Simulation summary

At the r2SCAN+U level, CsCeI4 (C2/c) shows a mean Cs Bader volume of 41.4 Å³, a mean Ce Bader volume of 21.9 Å³ and a mean I Bader volume of 51.6 Å³.

At the r2SCAN+rVV10 shifted to the HSE06 gap level, Rb₂Na₃CuAs₂ (P6₃/mmc, no. 194) shows a refractive index n (λ → ∞) of 2.54, an electronic dielectric constant of 6.47, an index of refraction at 589 nm of 3.28, a long-wavelength refractive-index anisotropy of 0.443, a birefringence at 589 nm of 1.555 and a threshold energy for direct absorption of 1 per micrometer of 1.48 eV.